Formula, Symmetry, System, Method, Remark, Result
Y₃Co₂, -, "thin film exposing the (0001) face, t ≈ 12 Å, outermost Y atoms replaced with La", HSE06, -, work function Φ 2.12 eV
MgRuNiGa, F-43m, "(110) surface, 6.3 Å film", HSE06, -, work function Φ 4.37 eV
(0 1 0)-oriented Mg₃Ga₂Al surface, Ibam, 7.1 Å thick layer, TASK, -, N(E) within ~0.2 eV of EF 0.244 states/eV per atom
YNiZn₁₁, P-1, "neutral Ni-on-Zn antisite (next to 1 Ni, 2 Y and 9 Zn), supercell size: 26 atoms", r²SCAN, -, N(E) within ~0.4 eV of EF 0.386 states/eV per atom
(1 0 0)-oriented RuCo₂CuAl₄ surface, I4/mmm, 3.9 Å thick layer, HSE03, doubtful, N(E) within ~0.2 eV of EF 0.214 states/eV per atom
ZrMnPt₂, I4/mmm, -, GGA-PBEsol, -, lowest zone-centre optic mode frequency (negative when imaginary) 111.0 cm^-1
(1 1 0)-oriented Ba₄Sr₃Ca₂ surface, C2/m, 12.5 Å thick layer, HISS+SOC, doubtful, N(E) within ~0.2 eV of EF 1.161 states/eV per atom
YbCuBi, P63mc, "(10-10) surface, 15.9 Å film", MACE-MPA-0 (machine-learned potential), -, surface formation energy 0.84 J/m²
LaY₃Ni₄O₁₀, Pm, -, HSE06, -, polycrystalline shear modulus in the Voigt-Reuss-Hill approximation 64.68 GPa; Hill-averaged Young's modulus 171.2 GPa; mixing enthalpy with respect to P42/m La₂Ni₂O₅ and P42/m Y₂Ni₂O₅ 9.849 meV atom⁻¹; Hill-averaged Poisson ratio 0.323; polycrystalline longitudinal elastic wave velocity vl 6.285 km/s; polycrystalline transverse sound velocity 3.213 km/s
Mg₂Sc₂Au₂AgZn, P-4m2, "neutral Ag-on-Au antisite (site 2 of 2), 32-atom cell, chemical potentials of the pure elements", r²SCAN+D3(BJ), -, formation enthalpy 1.14 eV
(10-10)-oriented Zr₃NiCu₂Al₃ surface, P-62m, 22.5 Å thick layer, GGA-PBEsol, -, N(E) within ~0.2 eV of EF 0.643 states/eV per atom
Cu2TlAlS4, I-4, -, HSE06, -, directional harmonic mean hole mass ⟨1/mh*⟩⁻¹ 0.428 m_0